DFT results

[DFT (r2SCAN)] Ag5Li3Si4P8 (P1): modulus of elasticity in shear = 37 GPa, Young modulus = 95 GPa